Calculated properties

Mg1 Mn1 O2 [I4̄2d, #122]
functional: r2SCAN+U
volume: 12.5 Å³/atom

Ta3 Te5 [P6₃/mmc, #194]
functional: r2SCAN+rVV10
volume: 25.7 Å³/atom

Cu1 O1 Si1 [P1, #1]
functional: r2SCAN
net magnetic moment: 0.00 μB/atom

NbWS5 [P1]
functional: r2SCAN+rVV10
largest atomic moment: 0.60 μB
magnetisation: 0.00 T
lead of parallel spins over the best other order: -1 meV per magnetic atom